First-principles data

formula  space group  functional  result  expt.
half-Heusler TiNiPb  -  r2SCAN meta-GGA  ρ_calc 9.64 g/cm³; formation energy with respect to competing phases -31 meV per atom; E_coh per atom 4.35 eV/atom  -
Mo₂Re₂CN  P6̄m2, #187  r2SCAN meta-GGA  ρ_calc 13.93 g/cm³; formation energy with respect to competing phases 35 meV per atom; E_coh per atom 6.68 eV/atom; N(EF) 0.38 per eV per atom  -
Mg₃Al₂B₈O  R3̄m, #166  r2SCAN meta-GGA  ρ_calc 3.03 g/cm³; formation energy with respect to competing phases 26 meV per atom; E_coh per atom 5.17 eV/atom; N(EF) 0.05 per eV per atom  -
ZnAlNOF₆  C2/m, #12  r2SCAN meta-GGA  ρ_calc 3.12 g/cm³; formation energy with respect to competing phases -1 meV per atom; E_coh per atom 4.26 eV/atom  -
BaMnO₄  Pnma, #62  r2SCAN meta-GGA  ρ_calc 4.67 g/cm³; N(EF) 0.688 per eV per atom  density = 4.851 g/cm³
Li₃Mg₂In₃  P4̄m2, #115  r2SCAN meta-GGA  ρ_calc 4.21 g/cm³; formation energy with respect to competing phases 40 meV per atom; E_coh per atom 2.17 eV/atom; N(EF) 0.14 per eV per atom  -
CaScTe₂  P3̄m1, #164  r2SCAN meta-GGA  ρ_calc 4.81 g/cm³; E_coh per atom 4.22 eV/atom; N(EF) 0.228 per eV per atom  -
Hg₂In₄O₂SeS₄Cl₂  Pm, #6  r2SCAN+rVV10  ρ_calc 5.53 g/cm³; formation energy with respect to competing phases 43 meV per atom; E_coh per atom 3.34 eV/atom  -
YZr₃In₂  P4/mmm, #123  r2SCAN meta-GGA  ρ_calc 6.85 g/cm³; formation energy with respect to competing phases 85 meV per atom; E_coh per atom 4.65 eV/atom; N(EF) 0.87 per eV per atom  -
Pb3Sn2  Cmcm  r2SCAN meta-GGA  ρ_calc 9.42 g/cm³; E_coh per atom 2.91 eV/atom; N(EF) 0.441 per eV per atom  -
Cu2MgHfO4  P2/m  r2SCAN meta-GGA  ρ_calc 6.56 g/cm³; formation energy with respect to competing phases 61 meV per atom; E_coh per atom 5.70 eV/atom  -
AgPtRhO₄  P2/m, #10  r2SCAN meta-GGA  ρ_calc 8.32 g/cm³; E_coh per atom 4.21 eV/atom  -
AlS2  P-3m1  rev-vdW-DF2  ρ_calc 2.86 g/cm³; formation energy with respect to competing phases 246 meV per atom; N(EF) 0.61 per eV per atom  -
CdS  P63/mmc  r2SCAN+D4  ρ_calc 5.02 g/cm³; formation energy with respect to competing phases 73 meV per atom  CdS (hexagonal, P63mc): density = 4.826 g/cm³ (single crystal, 298 K)
Cu₃PSe₂S₂  Pmn2₁, #31  r2SCAN+rVV10  ρ_calc 4.99 g/cm³; formation energy with respect to competing phases 19 meV per atom; E_coh per atom 3.71 eV/atom  -
murdochite (PbCu₆O₈)  -  r2SCAN+U  ρ_calc 5.99 g/cm³; formation energy with respect to competing phases 22 meV per atom  density = 6.1 g/cm³ (murdochite, calculated from unit cell, X-ray)
Mo₈BS₁₆Cl₃  R32, #155  r2SCAN+rVV10  ρ_calc 4.19 g/cm³; formation energy with respect to competing phases 9 meV per atom; E_coh per atom 4.85 eV/atom  -
Tl₃AsS₄  I4̄3m, #217  r2SCAN+rVV10  ρ_calc 6.20 g/cm³; formation energy with respect to competing phases 45 meV per atom; E_coh per atom 3.13 eV/atom  Tl3AsS4 (Pnma): density = 6.2 g/cm³
cubic YOF  F4̄3m, #216  r2SCAN meta-GGA  ρ_calc 5.28 g/cm³; formation energy with respect to competing phases 47 meV per atom; E_coh per atom 6.78 eV/atom  YOF (phase not stated): density = 5.18 g/cm³
CsFeO4  Pnma  r2SCAN+U  ρ_calc 3.70 g/cm³; formation energy with respect to competing phases 351 meV per atom  -
InNbO2F  P4/mmm  r2SCAN meta-GGA  ρ_calc 6.10 g/cm³; formation energy with respect to competing phases 303 meV per atom; E_coh per atom 5.25 eV/atom; N(EF) 0.14 per eV per atom  -
BSb  P63mc  r2SCAN meta-GGA  ρ_calc 6.10 g/cm³; formation energy with respect to competing phases 311 meV per atom; E_coh per atom 4.04 eV/atom  -
LuBiAlTe₃  P3̄m1, #164  r2SCAN+D4  ρ_calc 6.41 g/cm³; formation energy with respect to competing phases 57 meV per atom  -
Cu₂HgTiS₄  P4̄2m, #111  r2SCAN meta-GGA  ρ_calc 4.61 g/cm³; formation energy with respect to competing phases 12 meV per atom; E_coh per atom 3.83 eV/atom  -